Computed values

r2SCAN ΔSCF on r2SCAN+rVV10 geometries predicts that a C atom (in C2H6ClSi; bonded to 3 H and Si; one of 2 alike) of reacted SiMe2Cl2 (split into C2H6ClSi (on O) and Cl (on Hf)) on amorphous HfO2 with 6.7 OH per nm² (coverage 0.84 per nm²) (remark: its lab check passed, but had no case like this; one small patch, and a learned potential made the glass; other products may be lower) has an E_B(C 1s) (adsorbate-free surface E_vac = 0, calibrated to one experimental line) of 288.80 eV.
r2SCAN ΔSCF on r2SCAN+rVV10 geometries gives a C atom (bonded to 2 H, N and C) of intact adsorbed (3-aminopropyl)triethoxysilane on F-terminated amorphous SiO₂ (4.1 F nm⁻²) (coverage 0.69 per nm²) (remark: its lab check passed, but had no case like this; one small patch, and a learned potential made the glass; the surface is metastable, as it has a lower form) an E_B(C 1s) (adsorbate-free surface E_vac = 0, calibrated to one experimental line) of 291.89 eV.
PBEsol ΔSCF on r2SCAN+rVV10 geometries predicts that a C atom (bonded to 3 H and Si; one of 3 alike) of intact adsorbed SiHMe3 on hydroxyl-covered monoclinic ZrO₂(1̄11) with a bridging OH density of 4.5 × 10¹⁴ cm⁻² (coverage 0.75 per nm²) (remark: its lab check passed, but had no case like this) has an E_B(C 1s) (adsorbate-free surface E_vac = 0, calibrated to one experimental line) of 289.36 eV.
PBEsol ΔSCF on r2SCAN+rVV10 geometries predicts that a C atom (bonded to 3 H and In; one of 2 alike) of intact adsorbed InMe3 on pristine am-Al₂O₃ surface (coverage 0.90 per nm²) (remark: its lab check passed, but had no case like this; one small patch, and a learned potential made the glass; partly dissociated, with a bond stretched by over 18%; at best metastable, as a reacted form is lower) has an E_B(C 1s) (adsorbate-free surface E_vac = 0, calibrated to one experimental line) of 289.64 eV.